At the r2SCAN meta-GGA level, ScAgAl (Amm2, no. 38) shows a ρ of 5.292 g/cm3, an average nearest-neighbor distance of 2.752 Å and a mean bond length at the Al site for 3-fold coordination of 2.602 Å.

According to DFT-LDA, Al2In2N2PAs (Pmm2, no. 25) (remark: without LO-TO splitting) has a highest-frequency Γ mode without LO–TO splitting of 590 cm-1.